{"formula": "tetragonal PtNiSi", "sg": "I-4m2, No. 119", "case": "(100)-oriented surface, thickness t = 3.9 Å", "xc": "PBE", "remark": "doubtful: it includes the strain energy of another functional's geometry", "surface energy σ [J/m²]": 1.6}
{"formula": "In", "sg": "Im-3m", "case": "(111) surface, 6.6 Å film", "measured": "In (I4/mmm): mean surface energy 0.674 J/m² (high temperature, near melting point)", "xc": "WC", "remark": "doubtful: it includes the strain energy of another functional's geometry", "surface energy σ [J/m²]": 0.5}
{"formula": "rhombohedral NaYF4", "sg": "R-3m, No. 166", "case": "(11-20)-oriented surface, thickness t = 7.7 Å", "xc": "PET-MAD-S 1.6+D3(BJ) (machine-learned potential)", "surface energy σ [J/m²]": 0.7}
{"formula": "orthorhombic ordered GaAs0.4Sb0.6", "sg": "Imm2, No. 44", "case": "(100)-oriented surface, thickness t = 8.4 Å", "xc": "PET-OMat-S (machine-learned potential)", "surface energy σ [J/m²]": 0.5}
{"formula": "hexagonal ZnSnN2", "sg": "P-6m2, No. 187", "case": "(11-20)-oriented surface, thickness t = 7.3 Å", "xc": "PET-OMat-S (machine-learned potential)", "surface energy σ [J/m²]": 0.9}
{"formula": "L10 NiFe", "sg": "P4/mmm, No. 123", "case": "(110)-oriented surface, thickness t = 5.2 Å", "xc": "PET-OMat-S (machine-learned potential)", "surface energy σ [J/m²]": 2.5}
{"formula": "orthorhombic Sb2Te3", "sg": "Immm, No. 71", "case": "(100)-oriented surface, thickness t = 8.6 Å", "xc": "PBEsol", "remark": "doubtful: the cells may differ in a second way, such as a distortion that only some of them made, so their differences needn't come from the stated change", "surface energy σ [J/m²]": 0.3}
{"formula": "tetragonal Hf2VRh", "sg": "P4/mmm, No. 123", "case": "(110)-oriented surface, thickness t = 4.5 Å", "xc": "r2SCAN", "remark": "doubtful: it includes the strain energy of another functional's geometry", "surface energy σ [J/m²]": 1.9}
{"formula": "monoclinic MgMnS2", "sg": "Cm, No. 8", "case": "(010)-oriented surface, thickness t = 5.5 Å", "xc": "SevenNet-0 (machine-learned potential)", "remark": "not the ground state", "surface energy σ [J/m²]": 0.5}
{"formula": "rhombohedral ScZnAlO4", "sg": "R3m, No. 160", "case": "(11-20)-oriented surface, thickness t = 8.0 Å", "xc": "MACE-MPA-0 (machine-learned potential)", "surface energy σ [J/m²]": 1.1}
{"formula": "orthorhombic Ag2Cd", "sg": "Immm, No. 71", "case": "(010)-oriented surface, thickness t = 8.3 Å", "xc": "PBE", "surface energy σ [J/m²]": 0.8}
{"formula": "orthorhombic PdGe", "case": "(010)-oriented surface, thickness t = 7.2 Å", "xc": "PBE", "remark": "doubtful: it includes the strain energy of another functional's geometry", "surface energy σ [J/m²]": 1.1}
{"formula": "tetragonal PtAu", "sg": "P4/mmm, No. 123", "case": "(101)-oriented surface, thickness t = 6.4 Å", "xc": "PBEsol", "surface energy σ [J/m²]": 1.7}
{"formula": "4H-Ag", "sg": "P63/mmc", "case": "(0001) surface, 16.3 Å film", "measured": "Ag (Fm-3m): mean surface energy 1.14 J/m²", "xc": "PET-OMAD-S (machine-learned potential)", "surface energy σ [J/m²]": 1.0}
{"formula": "Pb4TeSSe2", "sg": "P4mm", "case": "(110) surface, 12.3 Å film", "xc": "PET-MAD-S 1.6 (machine-learned potential)", "surface energy σ [J/m²]": 0.1}
{"formula": "monoclinic SiGe2N4", "sg": "P2_1/m, No. 11", "case": "(010)-oriented surface, thickness t = 6.0 Å", "xc": "WC", "remark": "doubtful: it includes the strain energy of another functional's geometry", "surface energy σ [J/m²]": 2.2}
{"formula": "orthorhombic PbSiGe2", "sg": "Pmn2_1, No. 31", "case": "(100)-oriented surface, thickness t = 8.4 Å", "xc": "PBEsol", "surface energy σ [J/m²]": 0.8}
{"formula": "B1 YN", "case": "(001)-oriented surface, thickness t = 7.3 Å", "xc": "PBE", "remark": "doubtful: it includes the strain energy of another functional's geometry", "surface energy σ [J/m²]": 1.0}
{"formula": "ε-Ti2N", "case": "(100)-oriented surface, thickness t = 9.9 Å", "xc": "LDA", "remark": "doubtful: it includes the strain energy of another functional's geometry", "surface energy σ [J/m²]": 3.5}
{"formula": "orthorhombic InI", "sg": "Cmcm, No. 63", "case": "(100)-oriented surface, thickness t = 7.1 Å", "xc": "r2SCAN", "surface energy σ [J/m²]": 0.2}
{"formula": "wurtzite GaAs", "sg": "P6_3mc, No. 186", "case": "(10-10)-oriented surface, thickness t = 3.5 Å", "measured": "GaAs (zinc-blende, F-43m): surface energy 0.86 J/m² ((110) face)", "xc": "PBEsol", "surface energy σ [J/m²]": 0.5}
{"formula": "rocksalt TiN", "sg": "Fm-3m, No. 225", "case": "(110)-oriented surface, thickness t = 5.9 Å", "xc": "revPBE", "surface energy σ [J/m²]": 2.7}
{"formula": "orthorhombic Al2O3", "sg": "Pnnm, No. 58", "case": "(010)-oriented surface, thickness t = 9.7 Å", "measured": "Al2O3 (phase not stated): mean surface energy 0.905 J/m² (polycrystal)", "xc": "MACE-MPA-0 (machine-learned potential)", "surface energy σ [J/m²]": 1.6}
{"formula": "monoclinic HfCoNiSi2", "sg": "C2/m, No. 12", "case": "(010)-oriented surface, thickness t = 3.7 Å", "xc": "PBEsol", "surface energy σ [J/m²]": 2.4}
{"formula": "alpha-Bi", "case": "(0001)-oriented surface, thickness t = 19.2 Å", "measured": "Bi (phase not stated): mean surface energy 0.55 J/m² (523 K, approximate value)", "xc": "LDA", "surface energy σ [J/m²]": 0.4}
{"formula": "monoclinic InGaS3", "sg": "Cc, No. 9", "case": "(010)-oriented surface, thickness t = 10.0 Å", "xc": "rSCAN", "remark": "doubtful: it includes the strain energy of another functional's geometry", "surface energy σ [J/m²]": 0.7}
{"formula": "orthorhombic TiCoSi4", "sg": "Amm2, No. 38", "case": "(010)-oriented surface, thickness t = 6.9 Å", "xc": "r2SCAN+rVV10", "remark": "doubtful: it includes the strain energy of another functional's geometry", "surface energy σ [J/m²]": 1.5}
{"formula": "CuPt-ordered InGaP2", "sg": "R3m", "case": "(11-20) surface, 4.0 Å film", "xc": "PET-OMat-S (machine-learned potential)", "surface energy σ [J/m²]": 0.5}
{"formula": "orthorhombic AgTlSe", "sg": "Pnma, No. 62", "case": "(010)-oriented surface, thickness t = 4.6 Å", "xc": "r2SCAN", "surface energy σ [J/m²]": 0.3}
{"formula": "monoclinic ZrO2", "sg": "P2_1/c, No. 14", "case": "(001)-oriented surface, thickness t = 5.2 Å", "measured": "ZrO2 (monoclinic, P21/c): mean surface energy 1.9 J/m² (surface enthalpy, derived from experimental data)", "xc": "rigid-ion Morse (force field)", "surface energy σ [J/m²]": 2.2}
{"formula": "monoclinic ordered Mg0.4Cd0.2Hg0.4S0.4Te0.6", "sg": "Cm, No. 8", "case": "(010)-oriented surface, thickness t = 4.4 Å", "xc": "PET-OMat-S (machine-learned potential)", "surface energy σ [J/m²]": 0.2}
{"formula": "wurtzite CdTe", "sg": "P63mc", "case": "(10-10) surface, 11.9 Å film", "xc": "WC", "remark": "doubtful: it includes the strain energy of another functional's geometry", "surface energy σ [J/m²]": 0.3}